Computed values

- Pt2SnHfSe8 (space group P-1), Ga(Sn) center, 1 in every 4 substituted: r2SCAN+rVV10 density of states within about 0.4 eV of the Fermi level 0.192 states/eV per atom